{"formula": "Si dangling bond (three C back bonds) near the interface of SiO2 with the polar faces of 4H-SiC", "case": "0.8 Å into the 4H-SiC from interface 1, the Si face, (0001), of 4H-SiC against SiO2, total charge 0, reaction: Si-H + HCl → Si-Cl + H2", "xc": "HISS", "remark": "one path at one site in one model; not checked against measurements", "activation energy of the forward reaction [eV]": 1.71, "backward barrier [eV]": 1.40, "energy of reaction (final minus initial state) [eV]": 0.31}
{"formula": "reaction AlCpCl2* → AlCpCl* + Cl* on Al/Sc-terminated Al3Sc(111)", "xc": "rev-vdW-DF2", "remark": "this method missed its lab check", "ETS − EIS, with the adsorbed reactant as initial state [eV]": 0.13, "saddle-point energy with respect to the gaseous reactant [eV]": -1.81}
{"formula": "bilayer of α-In2Se3-type Ga2Se3 (fourfold side up) on α-In2Se3-type Ga2Se3 (fourfold side down) sliding from AbBcA BaCcB to AbBcA CbAaC stacking", "case": "anion positions in capital letters, lowest atomic plane first", "xc": "r2SCAN+rVV10", "remark": "this method missed its lab check", "FK-model width of a shear domain boundary [nm]": 4.13}
{"formula": "the aqueous reaction NH2OH + GeH2(GeH3)2 → GeH2(GeH3)(ONH2) + GeH4", "case": "undissociated molecules at 1 mol/L in pure water, no explicit solvent", "xc": "PBE0-D3(BJ)/SMD//B3LYP-D4", "remark": "checked against only a few measurements", "change in Gibbs energy on reaction at 25 °C [kJ/mol]": 27.8}
{"formula": "molybdenum phosphide (MoP)", "sg": "P-6m2", "case": "free-standing 3.02 nm thick (0001) film, 19-layer slab, P-terminated on both sides", "xc": "PBEsol on rescaled r2SCAN geometries", "remark": "not checked against measurements", "energy per atom relative to the bulk crystal at 0 K (excess atoms referenced to black phosphorus) [eV/atom]": 0.083, "surface energy per nominal area at 0 K (excess atoms referenced to black phosphorus) [J m⁻²]": 1.42}
{"formula": "a-Si3N4 slab terminated by NH2 (4.3 nm⁻²) and NH (4.3 nm⁻²)", "case": "MoCl5 adsorbed on a full inhibitor layer of acetylacetone (enol) (bound by Hacac + NH2* → C5H7O2* + NH3; 3.4 per nm²), less one molecule per cell,, 1.16 nm² supercell, gas pressure 10 Pa", "xc": "transition-state theory on optB88-vdW//r2SCAN+rVV10", "remark": "not checked against measurements; one patch of a glass that a learned potential made; the slab has a lower form; with estimated vibrations", "base-10 logarithm of the equilibrium fractional coverage of the intact adsorbate at 400 °C, without reactions": -3.4}
{"formula": "Ge-substituted wurtzite AlN (cation-site fraction 18.8%) with compensating cation vacancies (cation-site fraction 6.25%)", "case": "unstressed single-domain crystal, disorder represented by a single Al36Ge9N48 quasirandom cell", "xc": "DFT-LDA", "remark": "not checked against measurements", "e33 [C/m2]": 1.62, "e31 [C/m2]": -0.68, "e15 [C/m2]": -0.35, "clamped-film piezoelectric coefficient e31,f [C/m2]": -1.17}
{"formula": "Si0.5Ge0.5(100)-(2×1), with one Cl on each dimer atom", "case": "etch step (*Ge)GeCl3 → *GeCl + GeCl2(g) (GeCl2 leaving; once the site has reacted with 2 Cl2), at a site where one Ge atom starts bonded to Cl at 2.17, Cl at 2.17, Cl at 2.18, Ge at 2.57 Å, 1.22 nm² cell", "xc": "rev-vdW-DF2//r2SCAN+rVV10", "remark": "r2SCAN+rVV10 missed its lab check on desorption; includes the strain of a crowded layer; one random arrangement of the alloy", "energy of reaction with the products at infinite separation [eV]": -0.03, "desorption energy of the product molecule [eV]": 0.45}
{"formula": "bare W(110)", "case": "ordered monolayer of the alkyne C8H6 (R-C≡CH → RCC* + ½ H2, R = phenyl), 3.54 molecules per nm², 1 per cell", "xc": "r2SCAN+rVV10 on rev-vdW-DF2 geometries", "remark": "not checked against measurements", "energy change per molecule on reaction of the gas with the uncoated surface (negative if energy is released) [eV]": -4.46, "substrate work function before coating [eV]": 5.01}
{"formula": "oxygen replacing one molybdenum atom 2.3 Å below the tetragonal MoSi2(110) surface terminated by molybdenum and silicon", "case": "O moves off-site on relaxation", "xc": "rev-vdW-DF2", "vertical position of O above the clean surface's outermost atoms [Å]": -2.56, "O displacement from the ideal lattice site [Å]": 1.27, "shortest d(O–Si) [Å]": 1.71, "partial charge on O from Bader analysis [e]": -1.67, "maximal displacement magnitude among host atoms [Å]": 0.36}
{"formula": "V_O near the a-HfO2/a-InGaZnO4 interface", "case": "0.7 Å into the amorphous HfO2 from interface 2, total charge +2, reaction: H in the O vacancy + H on a nearby anion → the vacancy + H2", "xc": "HISS", "remark": "one path at one site in one model; the reactants have a lower arrangement; not checked against measurements", "activation energy of the forward reaction [eV]": 0.51, "energy of reaction (final minus initial state) [eV]": 0.13}
{"formula": "gas-phase dissociation SiMe2Ph⁺ → SiMe2 + Ph⁺", "xc": "ωB97M-V//ωB97X-D3(BJ)", "remark": "not checked against measurements", "ΔE of dissociation at 0 K [eV]": 5.39}
{"formula": "Mg-Sn co-doped wurtzite AlN with 4.17% Mg and 4.17% Sn on the cation sites", "case": "unstressed single-domain crystal, disorder represented by a single Al44Mg2Sn2N48 quasirandom cell", "xc": "r2SCAN+rVV10", "remark": "not checked against measurements", "e33 [C/m2]": 1.54, "e31 [C/m2]": -0.61, "e15 [C/m2]": -0.34, "clamped-film piezoelectric coefficient e31,f [C/m2]": -1.06}
{"formula": "O-O dimer formed by self-trapped holes (peroxide, defect charge +2) in a-Ga2O3", "case": "in a few-Å radius around an O site at the VB edge, original nearest neighbors Ga 1.81 Å, Ga 1.90 Å, Ga 1.94 Å", "xc": "HISS", "remark": "a learned potential made the glass; not checked against measurements, and a related check on crystals missed; one site in one model; includes a lasting rearrangement of the glass", "(0/2+) charge transition level below the CBM [eV]": 3.18, "(0/2+) charge transition level above the VBM [eV]": 1.54}
{"formula": "bare Ru(0001) slab", "case": "surface Ru atom (bonded to 9 Ru, and to B of the adsorbate; level with the adsorbate-free surface's top heavy atom) beside reacted BCl3 (split into BCl2 (on Ru) and Cl (on Ru)), at a coverage of 0.99/nm²", "xc": "r2SCAN+rVV10", "remark": "other products may be lower", "shortest Ru–Ru bond length [Å]": 2.61, "d_max(Ru–Ru) [Å]": 2.80, "bond length between surface Ru and adsorbate B [Å]": 2.07}
{"formula": "homogeneous gas reaction in which NbI5 and SiH2Cl2 swap ligands to yield NbClI4 and SiH2ClI", "xc": "PW6B95-D3(BJ)//ωB97X-D3(BJ)", "remark": "not checked against measurements", "H(TS) − H(separated reactants) at 298 K on the singlet (S = 0) surface [kJ/mol]": 57.1}
{"formula": "α-Al2O3 (0001) (hydroxylated, bridging OH: 15.3 nm⁻²)", "case": "B atom (bonded to 3 C, and to O of the surface) of intact adsorbed BMe3, at a coverage of 0.73/nm²", "xc": "r2SCAN ΔSCF on r2SCAN+rVV10 geometries", "remark": "not checked against measurements", "core-level B 1s binding-energy shift (relative to B bonded to 3 C in gaseous BMe3) [eV]": -2.43, "initial-state part of the B 1s shift (relative to B bonded to 3 C in gaseous BMe3) [eV]": -0.87, "final-state (screening) part of the B 1s shift (relative to B bonded to 3 C in gaseous BMe3) [eV]": -1.56}
{"formula": "Ga-Lu co-doped wurtzite AlN with 8.33% Ga and 8.33% Lu on the cation sites", "case": "σ = 0, single SQS configuration, Al40Ga4Lu4N48", "xc": "HSE", "remark": "the same calculation in r2SCAN+rVV10 missed its lab check", "kt2 (electromechanical coupling) [%]": 7.8}
{"formula": "pristine GaAs(110)", "case": "surface Ga atom (bonded to 3 As, and to N of the adsorbate; 0.2 Å below the adsorbate-free surface's top heavy atom) beside intact adsorbed SiMe3(NMe2), at a coverage of 0.74/nm²", "xc": "r2SCAN ΔSCF on r2SCAN+rVV10 geometries", "remark": "its lab check passed, but had no case like this; its calibration, in a metal, may not carry over", "BE(Ga 2p3/2) relative to E_vac of the surface prior to adsorption (single-line experimental calibration) [eV]": 1121.93}
{"formula": "reaction EtCpH* → (EtCp)* + H* on Al/Ni-terminated NiAl(110)", "case": "EtCpH: 1-ethylcyclopentadiene", "xc": "RPBE//rev-vdW-DF2", "remark": "not checked against measurements", "energy of reaction with all species adsorbed separately [eV]": 0.10}
{"formula": "gas-phase reaction AlH2(OEt) → AlH + EtOH", "xc": "r2SCAN-D4//PBE0-D3(BJ)", "remark": "not checked against measurements", "enthalpy of reaction at 298 K [kJ/mol]": 274.9}
{"formula": "NH3 adlayer on the Si-terminated C49-TiSi2(021) surface (a < c < b)", "case": "surface cell area 1.36 nm²", "xc": "rev-vdW-DF2", "remark": "not checked against measurements; at best metastable in rev-vdW-DF2", "average adsorption energy per adsorbate at a coverage of 5.2 nm⁻² (negative if bound) [eV]": -0.39}
{"formula": "stack of α-In2Se3-type In2S3 (fourfold side down), α-In2Se3-type In2S3 (fourfold side down) and α-In2Se3-type In2S3 (fourfold side up) (bottom to top) in AbBcA BcCaB CbAaC stacking", "case": "anion positions in capital letters, lowest atomic plane first", "xc": "DFT-LDA", "remark": "not checked against measurements; rough, as the gap is nearly or fully closed", "difference in mean electrostatic potential at the atomic sites (layer 2 minus layer 1, counted from the bottom) [mV]": -1214.7, "difference in mean electrostatic potential at the atomic sites (layer 3 minus layer 2, counted from the bottom) [mV]": 105.0}
{"formula": "Be-Ti co-doped wurtzite AlN with 8.33% Be and 8.33% Ti on the cation sites", "case": "σ = 0, single SQS configuration, Al40Be4Ti4N48", "xc": "r2SCAN+rVV10", "remark": "the same calculation in HSE06 missed its lab check", "calculated bandgap energy (counting any defect levels) [eV]": 2.40}